r2SCAN run on underdense amorphous InGaZnO₄ of density 5.24 g/cm³, Zn atom (bonded to 4 O; 3.34 Å from the defect) at an O vacancy (charge 0; the missing O was bonded to 3 In and 1 Zn; nearest metals In at 1.5 Å, In at 2.0 Å, Zn at 2.8 Å, In at 2.8 Å and In at 3.3 Å) (remark: not checked against measurements; a learned potential made the glass; with the core hole its sign may differ) finished: Zn 1s binding energy shift in the initial-state approximation, relative to the Zn mean in the pristine film = -0.32 eV, Zn 1s binding energy shift without final-state effects, relative to the same atom in the absence of the defect = -0.26 eV